r²SCAN molecular dynamics predicts that a recoiling Hf atom in HfO2 (monoclinic baddeleyite structure, axes a < b < c, β = 99°, bonded to 7 O, 192-atom cell at 0 K, kicked about 3° off [001], 31° from pointing at a bonded neighbour, on a line that passes 1.1 Å from the O atom 1.8 Å ahead, one trajectory after a recoil of 39.1 eV) has an instantaneous KE of the primary recoil (t = 93.3 fs) of 1.75 eV, an instantaneous KE of the primary recoil (t = 139.5 fs) of 0.05 eV, an instantaneous KE of the primary recoil (t = 205.9 fs) of 0.13 eV, an instantaneous KE of the primary recoil (t = 308.85 fs) of 0.04 eV, an instantaneous KE of the primary recoil (t = 462.59 fs) of 0.26 eV and an instantaneous KE of the primary recoil (t = 695.09 fs) of 0.21 eV.
r²SCAN molecular dynamics gives a struck Te lattice atom in antimony telluride (tetradymite structure, recoiling atom with 3 Sb bonds, 140-atom supercell, 0 K, at the r2SCAN+rVV10 lattice, PKA moving along [0.09 0.91 -1 0.08], 16° from the nearest bond, trajectory line 0.8 Å from the Sb atom 2.9 Å ahead, single trajectory, PKA energy 17.2 eV) an instantaneous KE of the primary recoil (t = 7.4 fs) of 16.79 eV, an instantaneous KE of the primary recoil (t = 11.89 fs) of 15.86 eV, an instantaneous KE of the primary recoil (t = 16.55 fs) of 13.87 eV, an instantaneous KE of the primary recoil (t = 24.46 fs) of 8.03 eV, an instantaneous KE of the primary recoil (t = 35.33 fs) of 2.90 eV and an instantaneous KE of the primary recoil (t = 53.07 fs) of 2.40 eV.
r²SCAN molecular dynamics gives a struck Se lattice atom in tungsten diselenide (2H stacking, PKA with 3 bonded W, 150-atom cell, 0 K, lattice from r2SCAN+rVV10, launched along [-1 0.24 0.76 0.03] (38° from a bonded neighbour), path 1.0 Å from the Se atom 3.1 Å in front, one trajectory with 27.1 eV recoil energy) an instantaneous KE of the primary recoil (t = 5.48 fs) of 25.70 eV, an instantaneous KE of the primary recoil (t = 8.34 fs) of 23.66 eV, an instantaneous KE of the primary recoil (t = 12.93 fs) of 18.98 eV, an instantaneous KE of the primary recoil (t = 18.13 fs) of 14.42 eV, an instantaneous KE of the primary recoil (t = 28.34 fs) of 9.89 eV and an instantaneous KE of the primary recoil (t = 42.79 fs) of 8.20 eV.